DFT results

Al9NiRu2Ti4 (P4mm) by PET-OMat-S (machine-learned potential) -> Hill shear modulus 58.51 GPa, Hill Young's modulus EH 152.2 GPa, C11 181.0 GPa, C12 94.79 GPa, C13 103.8 GPa, C33 178.4 GPa
Ti2FeSi2 (C2/m) by DFT-PBEsol -> mean atomic volume 13.7 Å^3/atom
ZnHg3S4 (Amm2) by Stillinger-Weber (force field) -> mean atomic volume 23.7 Å^3/atom
RbKC2 (Cc) by HSEsol -> computed bandgap 4.67 eV
MnAgK2Br6 (C2/m), ferromagnetic (110) planes stacked antiferromagnetically by DFT-HSE06 -> computed bandgap 0.64 eV
K4Ag3AuZr2S8 (C2) by DFT-HSE06 -> computed bandgap 2.63 eV
Be2Cd6Se5Te3 (P3m1) by DFT-PBEsol -> enthalpy of formation -0.44 eV atom⁻¹
Co2AgAl (P4/mmm) by MACE-MPA-0 (machine-learned potential) -> mean atomic volume 13.2 Å^3/atom
Ga4NAs2P (R3m), at p = 7.5 GPa by DFT-PBEsol -> density of states N(E) averaged over approximately EF ± 0.2 eV 0.066 states/eV per atom
Pd6CoFe (P4/mmm) by DFT-r2SCAN (remark: without LO-TO splitting) -> maximum zone-center phonon frequency (no LO-TO splitting) 222 cm^-1
PtIrLaSi2 (P4/nmm) by BLYP (remark: doubtful: it includes the strain energy of another functional's geometry) -> enthalpy of formation -0.97 eV atom⁻¹
PbPdF6 (R-3m) by DFT-HSE06 (remark: doubtful) -> direction-averaged hole mass mh (harmonic mean) 2.161 m_e
Ga3In2P5 (Imm2), biaxially strained by +0.8% in the (100) plane by r²SCAN+D4 -> mean atomic volume 22.3 Å^3/atom
C2H6Cl5TaTe (Cmc21), +5.4% shear strain between [010] and [001] by rVV10 -> E(ε) − E(0) 1.051 meV atom⁻¹, shear stress 0.358 GPa
SnZrLaKO6 (I-4), biaxially strained by +1% in the (110) plane by HSE06@PBE -> computed minimum direct energy gap 5.795 eV
Ag3W5 (Cmm2) by DFT-r2SCAN -> enthalpy of formation 0.38 eV atom⁻¹